First-principles data

Crystal, Symmetry, Method, Result
CuBC4N4, P-43m, r²SCAN, average frequency weighted by the Cu partial VDOS 140 cm-1; average frequency weighted by the B partial VDOS 814 cm-1; average frequency weighted by the C partial VDOS 752 cm-1; average frequency weighted by the N partial VDOS 559 cm-1
monoclinic CuOsCl6, "C2/m, no. 12", r2SCAN+rVV10, average frequency weighted by the Cu partial VDOS 155 cm-1; average frequency weighted by the Os partial VDOS 138 cm-1; average frequency weighted by the Cl partial VDOS 199 cm-1